DFT results

SnInSb in P3m1
functional: GGA-PBEsol
formation energy: -0.01 eV/atom

Li3Al2GaS6 in Cm
functional: DFT-LDA
formation energy: -1.23 eV/atom

CuFeSb₂Te₂ in Pmc2₁
functional: DFT-LDA
remark: not the ground state; doubtful: it includes the strain energy of another functional's geometry
formation energy: 0.18 eV/atom

Ta5WTiC7 in R3m
functional: vdW-DF-cx
remark: doubtful: it includes the strain energy of another functional's geometry
formation energy: -0.62 eV/atom

AlPd₈ in I4/mmm
functional: r²SCAN
formation energy: -0.32 eV/atom

BiSnInMg in P4mm
functional: DFT-LDA
remark: doubtful: it includes the strain energy of another functional's geometry
formation energy: -0.05 eV/atom

Ag2CdSiSTe3 in P1
functional: r²SCAN
formation energy: -0.29 eV/atom

GaAl4As2Sb3 in Cm
functional: GGA-PBEsol
formation energy: -0.22 eV/atom

ZnSrO₂ in Pnma
functional: MACE-MPA-0 (machine-learned potential)
formation energy: -2.22 eV/atom

V5Ru2 in C2/m
functional: TM
remark: doubtful: it includes the strain energy of another functional's geometry
formation energy: -0.33 eV/atom

HfZr2Zn3 in P4/mmm
functional: SOGGA
remark: doubtful: it includes the strain energy of another functional's geometry
formation energy: -0.27 eV/atom

TiC₂O₆ in P2₁/c
functional: r²SCAN
remark: doubtful: it relaxed to a cell whose proportions differ from the given one's by over 8%
formation energy: -2.00 eV/atom

Au₄PtY₅ in P4/mmm
functional: MS-PBEl
remark: doubtful: it includes the strain energy of another functional's geometry
formation energy: -1.01 eV/atom

AgCuNa₄Cs₂O₄ in Cmmm
functional: rSCAN
remark: doubtful: it includes the strain energy of another functional's geometry
formation energy: -1.15 eV/atom

Bi₂Te₃ in Pnma, sheet, 1 layer
functional: MACE-MPA-0+D3(BJ) (machine-learned potential)
formation energy: -0.04 eV/atom

CdRb₂K₂P₂ in R3m
functional: r²SCAN
formation energy: -0.45 eV/atom

SnNi₂ in P6₃/mmc
functional: GGA-PBEsol
formation energy: -0.20 eV/atom

Sc3VIr12 in Im-3m
functional: GGA-PBEsol
formation energy: -0.57 eV/atom

W₂B in I4/mcm
functional: r²SCAN
formation energy: -0.26 eV/atom
experiment: formation enthalpy -66.9 kJ/mol, or -0.231 eV/atom (tetragonal, 298 K)

K₂C₄N₄IBr in C2/m
functional: PET-MAD-S 1.6 (machine-learned potential)
formation energy: -0.03 eV/atom

BiTe₂ in C2/m
functional: MACE-MPA-0+D3(BJ) (machine-learned potential)
formation energy: -0.14 eV/atom

Cr₂W₃MoNb₂N₄ in I4mm
functional: SevenNet-l3i5 (machine-learned potential)
formation energy: -0.47 eV/atom

Co₁₀RhIr₅ in C222
functional: PET-OMat-S (machine-learned potential)
formation energy: 0.04 eV/atom

CuYMgP₂ in P3m1
functional: rVV10
remark: doubtful: it includes the strain energy of another functional's geometry
formation energy: -0.91 eV/atom

Ti₂CoSi₂ in P4/mbm
functional: GGA-PBEsol
formation energy: -0.83 eV/atom

BiTaO4 in P-1
functional: DFT-LDA
remark: doubtful: it includes the strain energy of another functional's geometry
formation energy: -2.59 eV/atom

Pd₂LaGeSb in P4/nmm
functional: HSE
remark: doubtful: it includes the strain energy of another functional's geometry
formation energy: -1.09 eV/atom

Tl₂CO₃ in C2/m
functional: TM
remark: doubtful: it includes the strain energy of another functional's geometry
formation energy: -1.15 eV/atom
experiment: formation enthalpy -699 kJ/mol (monoclinic, 298 K)

Pd2Au5AgHg in Cm
functional: r²SCAN
formation energy: -0.08 eV/atom

Zn₈Pt in I4/mmm
functional: HSE
formation energy: -0.18 eV/atom

HgSe in Pmn2₁
functional: HSE
remark: doubtful: it includes the strain energy of another functional's geometry
formation energy: -0.20 eV/atom
experiment: HgSe (F-43m): formation enthalpy -10.4 kcal/mol (298 K)

SrCF in C2/m
functional: SevenNet-0 (machine-learned potential)
formation energy: -1.97 eV/atom